crystal & system & method & ΔE$_{mix}$ vs. isostructural 2D Sn$_2$SSe and 2D Pb$_2$SSe [meV/atom] \\
\hline
PbS$_2$Se$_2$Sn$_3$ & 2D slab & PET-MAD-S 1.6 (machine-learned potential) & 4.026 \\